First-principles data

## Pd2Si/BAs(001) interface
r²SCAN with HSE06 band edges results
remark: this method failed a lab check: a barrier's change between two contacts on one III–V crystal; this method failed a lab check: a barrier's change between two nitrides or other such compounds on Si or Ge
electron barrier: 1.54 eV
hole barrier: 0.22 eV

## interface between Ta(110) and Si-terminated W5Si3(110) (W5Si3 structure)
r²SCAN+rVV10 results
spacing: 1.77 Å

## BeAl2O4(010) contacted by BaPd(010)
r²SCAN+rVV10 with HSE06 band edges results
remark: this method failed a lab check: a barrier's change between two metals on one substrate
electron barrier: 2.97 eV
hole barrier: 5.43 eV

## AlGaN2(100) [wurtzite (11-20)] deposited on ZnSe(110)
r²SCAN+rVV10 with HSE06 band edges results
valence offset (film less substrate): -0.85 eV
conduction offset (film less substrate): 1.20 eV